DFT results

Al3 As4 Ga5 Sb4 (space group Cm, #8); r2SCAN+SOC; theoretical largest energy gap near the Fermi level 0.245 eV; theoretical gap between the highest occupied and lowest unoccupied levels 0.245 eV
(010) Ge1 Mg2 O6 Si1 surface (space group P21/c, #14), 10.1 Å thick film; r2SCAN meta-GGA; surface energy γ 1.54 J/m^2
Zr2Ir3Ni3 (space group Pmmm); HSE06 hybrid DFT; DOS within ~0.4 eV of EF 0.551 states/eV per atom; isotropic shear modulus μ (Hill approximation) 117.1 GPa; modulus of elasticity (Hill average) 301.4 GPa; VRH Poisson's ratio 0.287
As1 Cu1 Ge1 Te1 (space group R3m, #160), Sn replacing As (SnAs), 1/7 substitution; DFT-LDA; DOS within ~0.4 eV of EF 0.275 states/eV per atom